Calculated properties

Within r²SCAN, tetragonal Rh2MgSc (P4/mmm, tetragonal) (remark: metallic, and in good metals electrons carry most of the heat) is found to have a Pugh ratio (K/G) of 2.07, a longitudinal sound velocity of 5.56 km/s, a shear wave velocity of 3.01 km/s, a Debye-averaged speed of sound of 3.36 km/s, a Θ_D of 401 K and a minimum lattice contribution to the thermal conductivity of 1.0 W/(m·K).